First-principles data

DFT (r2SCAN) run on Ni-Pd-In compound NiPd4In5 (P4/mmm) finished: indium 5p occupation number per atom = 2.1, centroid of the occupied In 5p PDOS (E_F = 0) = -3.97 eV
DFT (r2SCAN) run on SrCo2GeAs (I4mm) finished: cobalt 3d occupation number per atom = 8.0, centroid of the occupied Co 3d PDOS (E_F = 0) = -2.01 eV, germanium 4s occupation number per atom = 1.6, centroid of the occupied Ge 4s PDOS (E_F = 0) = -9.11 eV, germanium 4p occupation number per atom = 3.3, centroid of the occupied Ge 4p PDOS (E_F = 0) = -3.22 eV
r2SCAN+rVV10 run on barium gold phosphide BaAuP (P213) finished: barium 5p occupation number per atom = 6.0, Ba 5p-band center vs. VBM (occupied states) = -13.57 eV, gold 5d occupation number per atom = 9.7, Au 5d-band center vs. VBM (occupied states) = -4.79 eV, phosphorus 3p occupation number per atom = 4.5, P 3p-band center vs. VBM (occupied states) = -2.88 eV
DFT (r2SCAN) run on lithium cadmium oxide Li4CdO3 (R-3m) finished: cadmium 4d occupation number per atom = 10, Cd 4d-band center vs. VBM (occupied states) = -6.48 eV, oxygen 2p occupation number per atom = 5.4, O 2p-band center vs. VBM (occupied states) = -1.44 eV
DFT (r2SCAN) run on Zr3AsN (Cmcm) finished: zirconium 4d occupation number per atom = 2.9, centroid of the occupied Zr 4d PDOS (E_F = 0) = -2.59 eV, arsenic 4s occupation number per atom = 1.5, centroid of the occupied As 4s PDOS (E_F = 0) = -12.15 eV, arsenic 4p occupation number per atom = 3.7, centroid of the occupied As 4p PDOS (E_F = 0) = -4.26 eV
r2SCAN+rVV10 run on C9H13Cl2CoNS2 (P-1) finished: nitrogen 2p occupation number per atom = 3.6, N 2p-band center vs. VBM (occupied states) = -5.64 eV, hydrogen 1s occupation number per atom = 0.6, H 1s-band center vs. VBM (occupied states) = -6.21 eV, cobalt 3d occupation number per atom = 7.3, Co 3d-band center vs. VBM (occupied states) = -1.99 eV
DFT (r2SCAN) run on RbK2AmV2O8 (P-3m1) finished: rubidium 4p occupation number per atom = 6.0, Rb 4p-band center vs. VBM (occupied states) = -10.83 eV, potassium 3p occupation number per atom = 5.9, K 3p-band center vs. VBM (occupied states) = -13.79 eV, americium 6d occupation number per atom = 1.2, Am 6d-band center vs. VBM (occupied states) = -4.66 eV
DFT (r2SCAN) run on nabimusaite (KCa12Si4O18(SO4)2F) finished: potassium 3p occupation number per atom = 6.0, K 3p-band center vs. VBM (occupied states) = -12.06 eV, silicon 3p occupation number per atom = 0.9, Si 3p-band center vs. VBM (occupied states) = -3.73 eV, sulfur 3p occupation number per atom = 1.2, S 3p-band center vs. VBM (occupied states) = -7.33 eV